Simulation summary

- Pt2CuIn4 in R-3m: DFT (LDA) density of states within about 0.2 eV of the Fermi energy 0.439 states/eV per atom
- Sn2VS6 in R-3, ultrathin sheet, 2 layers thick: BEEF-vdW density of states within about 0.2 eV of the Fermi energy 0.305 states/eV per atom
- SnTi2(001) surface in Pnma, film thickness 8.6 Å: DFT-PBEsol density of states within about 0.2 eV of the Fermi energy 1.323 states/eV per atom
- AlMoTiC in P63mc: DFT (r2SCAN) density of states within about 0.2 eV of the Fermi energy 0.436 states/eV per atom
- TiMo2Ga2 in P4/mbm, (100) surface, 13.3 Å film: DFT-PBEsol density of states within about 0.2 eV of the Fermi energy 0.708 states/eV per atom
- PtLuP in P-6m2: BLYP density of states within about 0.2 eV of the Fermi energy 0.362 states/eV per atom, ⟨vF⟩ 5.711 10⁵ m/s
- SrAuGa2Sn in Imm2, (010) surface, 9.3 Å film: DFT (r2SCAN) (remark: doubtful) density of states within about 0.2 eV of the Fermi energy 0.426 states/eV per atom
- Al5Ni2Co2Ru in P4mm: WC density of states within about 0.2 eV of the Fermi energy 0.457 states/eV per atom, DOS spin polarization near EF 7.14 %, highest spin moment of any atom 0.300 μB